DFT results

r²SCAN predicts that trigonal Ti4WIr [P-3m1] has a bulk modulus B of 180 GPa.
r²SCAN predicts that hexagonal BaSrPt8B2 [P6/mmm] has a bulk modulus B of 167 GPa.
r²SCAN gives hexagonal CaCu2Zn3 [P6/mmm] a bulk modulus B of 85 GPa.
r²SCAN predicts that tetragonal RuIr8 [I4/mmm] has a bulk modulus B of 376 GPa.